{"compound": "Pt2VO6", "space_group": "C2/m", "system": "temperature: 300", "method": "Boltzmann equation in the hybrid HSE06", "mode-averaged phonon linewidth normalized by frequency at 300 K with the HSE06 hybrid functional [%]": 0.8, "proportion of lattice thermal conductivity due to interband phonon tunnelling at 300 K (Boltzmann transport, HSE06) [%]": 0.42}